Calculated properties

Crystal, Space group, System, Theory, Result
Cs2CdGeTe4, "I-42m, #121", "(100) face, 4.5 Å thick film", DFT-PBEsol, E_surf 0.20 J m⁻²
Li4Pt3Si, "R32, #155", -, DFT (r2SCAN), unit-cell parameter a 6.921 Å; cell length c 16.33 Å
Zr2RhAu6, "C2/m, #12", "(010) face, 5.8 Å thick film", r²SCAN+SOC, electron work function 4.61 eV
AuSbTe, "C2/m, #12", -, MS0, N(E) within ~0.4 eV of EF 0.424 states/eV per atom